First-principles data

Q: What does ωB97M-V//ωB97X-D3(BJ) give for the gas-phase dissociation CH2ClI⁻ (in loosely held pieces) → CH2I + Cl⁻ (remark: not checked against measurements)?
A: The dissociation energy at 0 K is 0.98 eV.

Q: What does HSE06 give for interstitial N in wurtzite AlN [P63mc] (charge -2, spin 1/2, about Cs symmetry, nucleus: N with 4 Al at 1.75 to 1.97 Å, with the most spin) (remark: this charge is never the stable one)?
A: The principal ¹⁴N hyperfine value (smallest in size) is 21.8 MHz, the principal ¹⁴N hyperfine value (middle in size) is 22.3 MHz, the principal ¹⁴N hyperfine value (largest in size) is 93.1 MHz and the core-polarization part of the isotropic ¹⁴N hyperfine coupling is -23.8 MHz.

Q: What does ωB97M-V//ωB97X-D3(BJ) give for the HfF3(NH3)⁺ + F + 2e⁻ channel in electron ionization of gaseous HfF4(NH3) (remark: not checked against measurements)?
A: The thermochemical threshold energy at 0 K is 12.86 eV.

Task: estimate the ωB97X-D3(BJ) result for gaseous AgCl(N2) (name: chloro(dinitrogen)silver).
Answer: Ag-Cl distance 2.268 Å, Ag-N distance (center to ligand) 2.146 Å and Cl-Ag-N angle 179 degrees

Q: What does one-shot HSE06 on r2SCAN+rVV10 orbitals and geometries give for a Pca2_1 Hf0.5Zr0.5O2 (100) slab in vacuum (6 cation layers) (polar axis c, Hf and Zr in alternate planes, 1×2 cell, bare, doped with 2 La for Hf and 1 O vacancy per 51 Å² cell, dopants in the outermost cation layer at the face with the lower vacuum level before doping) (remark: not checked against measurements; the doped film is only metastable; the k-mesh can miss a band edge)?
A: The ionisation energy (face with the higher vacuum level before doping) is 8.36 eV, the ionisation energy (face with the lower vacuum level before doping) is 6.26 eV, the electron affinity (face with the higher vacuum level before doping) is 3.71 eV, the electron affinity (face with the lower vacuum level before doping) is 1.61 eV and the theoretical band gap (counting any surface states) is 4.64 eV.

Q: What does LAK ΔSCF on r2SCAN geometries give for an In atom (neighbours O at 2.08, 2.15, 2.18, 2.22, 2.29 and 2.34 Å; nearest metal In at 3.23 Å; 3.3 Å from the defect) at an O vacancy (charge +2; the missing O was bonded to 3 In and 1 Zn; nearest metals Zn at 1.9 Å, In at 2.1 Å, In at 2.4 Å, In at 2.9 Å and In at 3.3 Å) in amorphous In-Zn oxide (In:Zn = 2:1) (remark: not checked against measurements; a learned potential made the glass; includes a lasting rearrangement of the glass; without the cell's charged background, about 0.2 eV higher per unit of positive charge)?
A: The core-level In 3d binding-energy shift (relative to its element's mean in the defect-free film) is 0.42 eV.

Q: What does DD-PBE0 on HSE06 geometries give for Ge on Si's site next to interstitial C in diamond cubic Si [Fd-3m] (charge +1, spin 1/2, about Cs symmetry, nucleus: C with 3 Si at 1.77 to 1.85 Å, part of the defect and with the most spin) (remark: sensitive to the k-mesh; rough, as it's sensitive to the k-mesh)?
A: The isotropic ¹³C hyperfine coupling a is 41.4 MHz and the axial ¹³C hyperfine coupling b (A∥ = a + 2b) is 41.8 MHz.

Q: What does PBEsol (partly with r2SCAN force constants) + T-matrix and Boltzmann transport give for Na_C in beta-carborundum (defect charge +3, Na in a relaxed off-site position, scattering by free carriers excluded, 1e20 defects per cm³) (remark: the same calculation in r2SCAN missed its lab check on dopants that give free carriers; the defect's scattering is probably a little low; from a small supercell, whose images affect the defect strongly; rough, as a distortion around the defect is nearly unstable)?
A: The lattice thermal conductivity at 200 K is 175 W/(m K), the lattice thermal conductivity at 400 K is 126 W/(m K) and the lattice thermal conductivity at 600 K is 97.5 W/(m K).

Task: estimate the harmonic transition-state theory on optB88-vdW//rev-vdW-DF2 result for the reaction CH3CHC(O)CHCCC* → CH2CHC(O)CHCCC* + H* on Ir(211) (remark: the same calculation in rev-vdW-DF2 missed its lab check on barriers).
Answer: log10 of the forward rate constant in s⁻¹ (200 °C) 7.0, log10 of the forward rate constant in s⁻¹ (300 °C) 8.0, log10 of the forward rate constant in s⁻¹ (400 °C) 8.7 and log10 of the backward rate constant in s⁻¹ (300 °C, per site at unit coverages) 3.7

Task: estimate the RPBE on rescaled rev-vdW-DF2 geometries result for Mg in place of one Nb atom 0.7 Å below the Si-terminated NbSi2(10-12) surface (remark: the same calculation in rev-vdW-DF2 missed its lab check on pure metals).
Answer: substitution energy (Mg taken from solid Mg, Nb returned to solid Nb) 1.02 eV and segregation energy (from the like site 4.1 Å deep, negative if this site is favored) -1.85 eV

Task: estimate the ωB97M(2)//PBE0-D3(BJ) result for the gas-phase reaction SiMe3(OMe) + H2O → SiMe2(OH)(OMe) + CH4.
Answer: reaction enthalpy at 298 K -114.3 kJ/mol

Q: What does ωB97M-V//r2SCAN+rVV10 give for the reaction Hf-O-H* + AlMe3 → Hf-O-AlMe2* + CH4 (next cycle's ligand exchange; following O-H* + HfCl4 → O-HfCl3* + HCl and then O-HfCl3* + H2O → O-HfCl2(OH)* + HCl and then O-HfCl2(OH)* + H2O → O-HfCl(OH)2* + HCl and then O-HfCl(OH)2* + H2O → O-Hf(OH)3* + HCl; the grafted Hf is bonded to one O and one OH of the surface) on α-cristobalite SiO2(101) with 4.9 Q3 silanols (single Si-OH) per nm² (surface cell area 1.63 nm²) (remark: not checked against measurements)?
A: The adsorption energy before reaction (negative if bound) is -1.57 eV, the reaction energy (from the separated reactants to the separated products) is -2.18 eV, the reaction energy (from the separated reactants to the separated products, at the best site found) is -2.46 eV, the reaction energy (from the separated reactants to the adsorbed products, before desorption) is -2.31 eV and the desorption energy of the gaseous product is 0.13 eV.

Task: estimate the r2SCAN-D4//ωB97X-D3(BJ) result for the gas-phase ion-pair formation e⁻ + AlMe(tBu) → AlMe⁺ + tBu⁻ + e⁻ (remark: not checked against measurements).
Answer: thermochemical threshold energy at 0 K 9.16 eV

Task: estimate the ωB97M-V//r2SCAN+rVV10 result for the ligand transfer F* + TiCl4 → Cl* + TiFCl3, which hands Cl to a top Zr atom (originally bonded to 5 F and 3 O) on fluorinated m-ZrO2(-111), F areal density 18.0 × 10¹⁴ cm⁻² (surface unit cell of 1.33 nm²) (remark: r2SCAN+rVV10 missed its lab check on barriers; a higher saddle may lie on the way; a lower path may exist; the starting site has a lower form; the surface is metastable, as it has a lower form).
Answer: activation barrier (from the adsorbed state) 0.89 eV, transition-state energy (relative to the separated reactants) -0.23 eV and reverse barrier (from the adsorbed products) 0.34 eV

Q: What does PBEsol give for rutile-structured TiO2 with Al-for-Ti and F-for-O substitutions (1 and 1, respectively, per 8-f.u. supercell) (most stable configuration found, (001)-oriented film, +2% in-plane biaxial strain, Cm symmetry, axes of the ideal rutile cell, a ≤ b) (remark: the same calculation in r2SCAN+rVV10 missed its lab check; the cell is polar, so this may be a frozen ferroelectric's response; r2SCAN+rVV10 missed a lab check of how strain shifts anatase's soft mode; undoped rutile TiO2 comes out much too soft)?
A: The soft-mode frequency along a is 78 cm-1, the soft-mode frequency along b is 78 cm-1, the soft-mode frequency along c is 76 cm-1, the soft-mode share of the ionic permittivity along a is 0.34, the soft-mode share of the ionic permittivity along b is 0.34 and the soft-mode share of the ionic permittivity along c is 0.44.

Q: What does LAK ΔSCF on r2SCAN geometries give for a Zn atom (neighbours O at 1.97, 2.03, 2.06 and 2.16 Å; H at 1.71 Å; nearest metal In at 2.99 Å; 1.71 Å from the defect) at interstitial H (charge -1; as H on metal; nearest metals Zn at 1.7 Å, In at 1.8 Å, Zn at 2.9 Å, In at 3.2 Å and Ga at 3.3 Å) in InGaZnO4 in a low-density amorphous state at 4.75 g/cm³ (remark: not checked against measurements; a learned potential made the glass; usually not the lowest form at this charge; without the cell's charged background, about 0.2 eV higher per unit of positive charge)?
A: The core-level Zn 2p binding-energy shift (relative to its element's mean in the defect-free film) is -0.21 eV.